Tl2SrS2 in R-3m / r²SCAN / effective hole mass m$_h$* along the direction of largest mass 0.67 m₀ / density of states effective mass of holes m$_{dh}$ 0.45 m₀ / energy separation to the next band at the valence band maximum 1.20 eV / smallest separation ΔE$_{min}$ to the next band for near-edge hole states 1.10 eV / averaged effective mass of the heavier carrier type (electron or hole) 1.01 m₀
Sr$_2$YCu$_3$O$_7$ in No. 47 / r²SCAN / spin polarization P of the electric current (P < 0 for minority spin) 0.0 % / smallest principal value of the plasma frequency tensor 0.67 eV / ħω_p (largest principal component) 3.49 eV / resistivity–mean free path product 34.7 10⁻¹⁶ Ω m² / ρ × λ (best axis) 17.5 10⁻¹⁶ Ω m² / ρλ along the worst axis 297.9 10⁻¹⁶ Ω m²
palladium hydride (PdH) in No. 194 / r²SCAN+rVV10 / crystal density 10.49 g/cc / E$_{hull}$ (compound itself excluded from the hull) 58 meV atom⁻¹ / cohesive energy of the solid 3.45 eV atom⁻¹ / density of states at the Fermi level 0.25 per eV per atom [expt.: PdH (Fm-3m): cohesive energy 3.29 eV per atom]
cesium tribromide (CsBr$_3$) in No. 166 / r²SCAN (remark: without LO-TO splitting) / highest-frequency Γ mode without LO–TO splitting 169 cm⁻¹
ScSbO4 in I41md / r²SCAN / enthalpy of formation -2.5 eV atom⁻¹
RbBiF4 in Cmc21 / r²SCAN / DOS effective mass of electrons m$_{de}$ 5.41 m₀ / effective electron mass m$_n$* in the direction of lowest mass 0.31 m₀ / CB to CB+1 separation ΔE at the CBM k-point 0.14 eV / density of states effective mass of holes m$_{dh}$ 3.32 m₀ / effective hole mass m$_h$* along the direction of smallest mass 0.69 m₀ / energy separation to the next band at the valence band maximum 0.77 eV
LiSn$_2$P$_2$ in No. 166 / r²SCAN+rVV10 / volume 22 Å3/atom
Cr$_2$B$_3$ in No. 63, wavelength: 450, thickness: 10 / GGA-PBEsol / chroma 3 / solar absorptance of a flat surface 39 % / visible light transmittance of a film 10 nm thick 28 % / spectral bandwidth of optical hyperbolicity 0.00 eV / difference in %R between polarizations (λ = 450 nm) 14 points